Calculated properties

Task: estimate the HISS result for hydrogen interstitial (H_i) in amorphous In-Sn oxide with In:Sn = 9:1 (153-atom cell, configuration 6) (remark: a learned potential made the glass; the activation energy is too high, to judge by measurements on In-Ga-Zn oxides).
Answer: long-range migration barrier from the deepest site (charge +1) 1.66 eV